At the r2SCAN level, CoLaGeN (P4/nmm, tetragonal) shows a net magnetization of 0.00 μB/atom.

At the r2SCAN level, Pd3Li (Pm-3m, cubic) shows a net magnetization of 0.00 μB/atom.

At the r2SCAN+U level, GaMnBaF7 (C2/c, monoclinic) shows a net magnetization of 0.00 μB/atom.

According to r2SCAN, Tl3NaSe4 (P4/mcc, tetragonal) has a net magnetization of 0.00 μB/atom.

At the r2SCAN level, Au11Sr3 (Immm, orthorhombic) shows a net magnetization of 0.00 μB/atom.

At the r2SCAN+U level, NdMnO4 (I41/amd) (remark: 4f moments left out) shows a net magnetization of 0.00 μB/atom.

At the r2SCAN level, V2Ti3Ge3 (P63/mcm, hexagonal) shows a net magnetization of 0.00 μB/atom.

At the r2SCAN level, AlPt12Cr3 (P4/mmm, tetragonal) (remark: the magnetic order is undecided) shows a net magnetization of 0.55 μB/atom.